Calculated properties

crystal	symmetry	method	total magnetic moment per atom [μ_B/atom]
HfMoFe4Ga2	P4/mmm	r²SCAN	0.0